Calculated properties

r²SCAN+U predicts that LaCe₂I₂Br₅ (space group I4/mmm, #139) (remark: the magnetic order is undecided) has a magnetization M of 0.40 μB/atom.
r²SCAN gives TlNbO3 (space group Fd-3m) a density ρ of 7.55 g/cc, a signed distance to the hull of all other phases (positive above) of 6 meV/atom and an atomization energy per atom of 5.73 eV atom⁻¹.
r²SCAN predicts that NaBeAlF₆ (space group P3̄1c, #163) has a ΔH_f of -3.50 eV atom⁻¹.
r²SCAN+U+rVV10 fit to orders, Monte Carlo predicts that CsCrBrCl2 (space group I4/mcm) has a Curie temperature from energy mapping of 224 K.
HSE06 predicts that RaNiI₆ (space group R3̄m, #166) has a theoretical band gap of 0.00 eV.
r²SCAN+rVV10 predicts that RbCuBr₂ (space group I4/mcm, #140) has a density ρ of 4.04 g/cc, a signed distance to the hull of all other phases (positive above) of 43 meV/atom and an atomization energy per atom of 3.11 eV atom⁻¹.
r²SCAN gives LaWC₂ (space group Pnma, #62) a magnetization M of 0.00 μB/atom.
GGA-PBE gives Cu₄Hf₃O₈ (space group R3̄m, #166) a density ρ of 7.09 g/cc, a signed distance to the hull of all other phases (positive above) of 151 meV/atom and an atomization energy per atom of 5.97 eV atom⁻¹.